## Mo(CO)₆/SiH₂Cl₂ process 5 Mo(CO)₆ (gas) + 9 SiH₂Cl₂ (gas) -> Mo₅Si₃ (solid) + 6 SiHCl₃ (gas) + 30 CO (gas) + 6 H₂ (gas)
r2SCAN+rVV10//rev-vdW-DF2 results
remark: this method missed its lab check, putting depositions too far uphill
electronic reaction energy: 22.22 eV
reaction free energy with each gas at 1 bar (200 °C): 2.21 eV
reaction free energy with each gas at 1 bar (300 °C): -1.57 eV
reaction free energy with each gas at 1 bar (400 °C): -5.30 eV

## bixbyite In2O3 in Ia-3, Zn on In's site next to a vacancy of In, in its lowest form at each charge
r²SCAN results
remark: the supercell may bias an open shell's anisotropy; not checked against measurements
lowest principal value of the elastic dipole (positive if it expands the crystal) (charge -1, Fermi level at the valence band top): -8.5 eV
middle principal value of the elastic dipole (positive if it expands the crystal) (charge -1, Fermi level at the valence band top): -1.0 eV
highest principal value of the elastic dipole (positive if it expands the crystal) (charge -1, Fermi level at the valence band top): 1.2 eV

## Nb atom dissolved interstitially in amorphous TiB₂, largest interstitial voids as initial sites, relaxed, arithmetic mean over sites
PBEsol on r2SCAN geometries results
remark: the same calculation in r2SCAN missed its lab check; a learned potential made the glass; the glass settled further at some sites; an estimate, as the glass settled further at some sites; single hops understate the barrier to diffusion
solution energy at the easiest hop's saddle (against bulk Nb): 1.50 eV

## interstitial H in amorphous In-Sn oxide (In:Sn = 9:1), mean over sites, Fermi level at the conduction band minimum, against ½H2
HSE06 (relaxed in HSE06) results
remark: a learned potential made the glass; not checked against measurements
formation energy (charge +1): -1.23 eV
formation energy (charge -1, counting only the hydride at -1): 1.72 eV

## otherwise H-saturated Ge(001)(2×1), reaction SiH2Cl2(g) → SiH2Cl* + Cl* (dissociative adsorption; SiH2Cl goes to the Ge atom and Cl to the B atom) at the two atoms of one dimer (bare Ge and bare B), cell cross-section 2.56 nm² parallel to the surface
transition-state theory on r2SCAN+rVV10 results
remark: this method missed its lab check on barriers
log10 of the rate of crossing the barrier in s⁻¹ (from the gas at 1 Torr, per free site, 300 °C): 0.0
log10 of the rate of crossing the barrier in s⁻¹ (from the gas at 1 Torr, per free site, 400 °C): 0.2
log10 of the rate of crossing the barrier in s⁻¹ (from the gas at 1 Torr, per free site, 500 °C): 0.4
log10 of the rate constant of crossing the barrier in s⁻¹ (from the adsorbed state, 300 °C): 7.8
log10 of the rate constant of crossing the barrier in s⁻¹ (from the adsorbed state, 400 °C): 8.4
log10 of the rate constant of crossing the barrier in s⁻¹ (from the adsorbed state, 500 °C): 8.8

## clean Rh(111), band of the antisymmetric C-H stretch of CH3 bonded to Al (2 modes per cell) at the reacting site after the step AlMe3 → AlMe2* + Me*, cell covering 1.0 square nanometres
GGA-PBEsol results
remark: the product may have lower forms
mean length of the stretching bonds: 1.103 Å

## amorphous ternary oxide containing gallium and zinc in a mole ratio of 2 to 1, Ga atom (bonded to 4 O at 1.86 to 1.98 Å), non-defective cell, melt-quench realization 4
LAK on r2SCAN geometries results
remark: such values missed their lab check; a learned potential made the glass; the sign means little, as η is near 1
quadrupole coupling C_Q of ⁷¹Ga: -19.6 MHz

## β-Ga₂O₃, complex of indium at the gallium position and an oxygen interstitial, charge -1, spin 1/2, on the Ga site with 6 O at a mean 2.00 Å, about C1 symmetry, nucleus: O with 2 Ga at 1.85 to 1.86 Å and 1 In at 2.11 Å, 2.16 Å from the atom with the most spin
DD-PBE0 on HSE06 geometries results
remark: this charge is never the stable one
isotropic ¹⁷O hyperfine coupling a: -42.2 MHz
axial ¹⁷O hyperfine coupling b (A∥ = a + 2b): -34.2 MHz
quadrupole coupling eQVzz/h of ¹⁷O: -2.32 MHz
net spin on the atom (in its Voronoi cell): 0.186 electrons

## Si3N4 on the polar faces of GaN, N atom (bonded to 4 Si at 1.75 to 1.93 Å; 2.1 Å from the defect's centre; 4.2 Å into the amorphous Si3N4 from the interface at the N face (000-1) of GaN) at an N vacancy (charge +1; 4.0 Å into the amorphous Si3N4 from the interface at the N face (000-1) of GaN) in a stack
HSE06 ΔSCF results
remark: atoms' shifts narrowly missed their lab check; one small model of the interface; includes this model's interface dipole
core-level N 1s binding-energy shift (relative to the mean line inside the GaN without the defect): 1.71 eV

## reaction MoO2(acac)2* → MoO(acac)2* + O* on Mo(110) precovered with 9.1 NH per nm², 1.75 nm² cell, acac: acetylacetonate
RPBE//rev-vdW-DF2 results
remark: the layer has a lower arrangement that the search missed; the barrier may be too high, as the path starts above the reactants' lowest state; the layer rearranges into a higher form than its reference, and a lower one may exist; it binds differently on the clean surface
energy of the transition state less that on the clean surface, both relative to the gas: 3.89 eV

## hydroxylated α-Al2O3(0001), with 15.3 bridging OH per nm², C atom (in a molecule with no bond to the surface; bonded to 2 H and 2 C; one of 2 alike) of intact adsorbed BuOH, coverage 0.73 per nm²
r2SCAN ΔSCF on r2SCAN+rVV10 geometries results
core-level C 1s binding energy (from the vacuum level of the adsorbate-free surface, calibrated to one measured line): 289.55 eV

## the reaction Co(iPr-amd)2(g) + CH3CH2OH(g) → Co(s) + 2 HiPr-amd(g) + CH3CHO(g), HiPr-amd: N,N'-diisopropylacetamidine, iPr-amd: N,N'-diisopropylacetamidinate
rev-vdW-DF2 results
remark: this method missed its lab check, putting depositions too far uphill
electronic reaction energy: -0.99 eV
reaction free energy with each gas at 1 bar (200 °C): -2.05 eV
reaction free energy with each gas at 1 bar (300 °C): -2.25 eV
reaction free energy with each gas at 1 bar (400 °C): -2.45 eV

## Si-O bond breaking in Si(OH)₃-OSi(CH₃)₃ by water attack in aqueous solution, as a cluster model of a silylated oxide or low-k film, in neat water with 3 additional explicit waters, associative route
PBE0-D3(BJ)/SMD//B3LYP-D4 results
remark: this method missed its lab check; in ωB97M-V/SMD it lies below a neighboring minimum, so is no barrier from that side
Gibbs energy of the first transition state relative to the separated reactants (Si-O forms and 2 H transfers, 25 °C): 88.0 kJ/mol
Gibbs energy of the second transition state relative to the separated reactants (H transfer, 25 °C): 90.8 kJ/mol
Gibbs energy of the third transition state relative to the separated reactants (Si-O breaks, 25 °C): 81.2 kJ/mol

## hydroxylated monoclinic HfO₂(-111) surface (2.3 terminal OH/nm², 2.3 bridging OH/nm²), N atom (in C9H17HfN2O3; bonded to 2 C and Hf, and to Hf of the surface; one of 2 alike) of the adsorbed product of the step O-Hf(C5H5)(NMe2)2* + O3 → O-Hf(NMe2)2(C5H5O3)* (earlier: HfCp(NMe2)3 binds at O-H and loses NMe2 as HNMe2), adsorbate coverage of 0.76 per nm²
PBEsol ΔSCF on r2SCAN+rVV10 geometries results
remark: not checked against measurements; the product may have lower forms
core-level N 1s binding-energy shift (relative to N bonded to 2 C and Hf in gaseous HfCp(NMe2)3, a mean over 3 such atoms): 0.11 eV

## the reaction BH3* → BH2* + H* on Ru(10-15) precovered with 11.8 B per nm², 1.35 nm² cell
harmonic transition-state theory on optB88-vdW//rev-vdW-DF2 results
remark: the same calculation in rev-vdW-DF2 missed its lab check on clean surfaces' barriers
log10 of the forward rate constant in s⁻¹ (200 °C): 11.9
log10 of the forward rate constant in s⁻¹ (300 °C): 12.2
log10 of the forward rate constant in s⁻¹ (400 °C): 12.4
log10 of the backward rate constant in s⁻¹ (300 °C, per site at unit coverages): 9.9
log10 of the reaction probability per collision from the gas (300 °C): 0.0

## CH₂CCHC(CH₂)O* → CH₂C(O)CHCCH* + H* on Al/Ru-terminated RuAl(110)
harmonic transition-state theory on optB88-vdW//rev-vdW-DF2 results
remark: the same calculation in rev-vdW-DF2 missed its lab check on barriers
log10 of the forward rate constant in s⁻¹ (200 °C): 11.4
log10 of the forward rate constant in s⁻¹ (300 °C): 11.8
log10 of the forward rate constant in s⁻¹ (400 °C): 12.0
log10 of the backward rate constant in s⁻¹ (300 °C, per site at unit coverages): 8.0

## V_Ga close to the interface of Al₂O₃ on the Ga-terminated (001) face of GaAs, 9.0 Å into the GaAs from interface 2, the lower cation-terminated (001) face of GaAs against Al2O3, at a site bonded to 4 As, Fermi level at the VBM of GaAs, against α-Ga
r²SCAN results
remark: one site in one model; not checked against measurements
formation energy (charge -1): 3.76 eV
formation energy (charge -2): 3.97 eV
formation energy (charge -3): 4.55 eV

## a-In–Ga–Zn–O with cation ratio In:Ga:Zn = 2:3:1, Ga atom (neighbours O at 1.81, 1.84, 1.87 and 1.89 Å; nearest metal Ga at 2.92 Å; 2.33 Å from the defect) at an O vacancy (charge +2; the missing O was bonded to 1 In, 2 Ga and 1 Zn; nearest metals Zn at 2.2 Å, Ga at 2.3 Å, Ga at 2.3 Å, In at 2.5 Å and Ga at 3.3 Å)
r²SCAN results
remark: not checked against measurements; a learned potential made the glass; includes a lasting rearrangement of the glass; without the cell's charged background, about 0.2 eV higher per unit of positive charge; with the core hole its sign may differ
initial-state Ga 1s binding-energy shift (relative to its element's mean in the defect-free film): 0.74 eV
initial-state Ga 1s binding-energy shift (relative to the same atom without the defect): 0.50 eV

## InMe3 adsorbed on α-cristobalite SiO2(101) with 4.9 Cl per nm², coverage 0.61 per nm², intact
r2SCAN+rVV10 results
deformation energy of the surface: 0.01 eV
deformation energy of the adsorbate: 0.01 eV
interaction energy of the deformed adsorbate and surface: -0.48 eV
nonlocal dispersion term of the adsorption energy: -0.34 eV

## the aqueous equilibrium [MoO2(C6H5O2)2] + H2O ⇌ [MoO2(C6H4O2)(C6H5O2)(H2O)]⁻ + H⁺, ligand, in any protonation state: catecholate
ωB97M-V/SMD//B3LYP-D4 with no outer waters and a literature proton hydration energy results
remark: this method missed its lab check; the method's mean absolute error on like measurements is 4.1 log units
pKa at 25 °C: -1.3
standard Gibbs energy of reaction at 25 °C: -7.2 kJ/mol

## hexagonal Pd₂Si in P-62m, hexagonal, free-standing (10-10) nanofilm (thickness 1.68 nm), 21 atomic planes, Pd termination top and bottom, bulk-truncated d12(Pd–Si) = 0.34 Å, 300 K, I ∥ [0001]
PBEsol on rescaled r2SCAN geometries results
remark: not checked against measurements
ballistic conductance per width: 6.82 G₀/nm
ballistic conductance per cross-sectional area: 0.316 ×10¹⁵ S/m²
ratio to the bulk's ballistic conductance per area: 0.662
ratio to the bulk's conductivity (at the same constant relaxation time): 0.491

## the reaction AlH(CH3)2* → AlH(CH3)* + CH3* on Al/Ni-terminated NiAl(110) precovered with 5.3 CH3 per nm², 0.94 nm² cell
optB88-vdW//rev-vdW-DF2 results
remark: this method puts whole depositions too far uphill
reaction energy (each species adsorbed separately): 0.42 eV

## amorphous GeO2, one triplet O2 molecule, at one cell's bottleneck, in a ring of 7 Ge and 7 O atoms, centred 2.33 Å from the nearest atom of the undisturbed glass, closest contact O to O 2.65 Å
r2SCAN+rVV10 results
remark: a learned potential made the glass; the search can miss sites where the gas takes an electron or reacts
length of the hop over the barrier: 5.5 Å
largest net move of an atom of the glass in the hop over the barrier: 0.2 Å
barrier of that single hop from its shallower side (at coarser settings): 0.42 eV
barrier of that single hop from its deeper side (at coarser settings): 0.48 eV

## cubic InP in F-43m, cubic, interstitial copper at the 90° Shockley partial with an phosphorus core, Burgers vector 1/6⟨112⟩, line along ⟨110⟩, glide plane (111), core structure: glide set, with the double-period reconstruction, one defect per 16.7 Å of line
r²SCAN results
remark: not checked against measurements; includes the potential of a charged line, which depends on the cell
transition level above the bulk valence band (-1/-3, at the core): 0.99 eV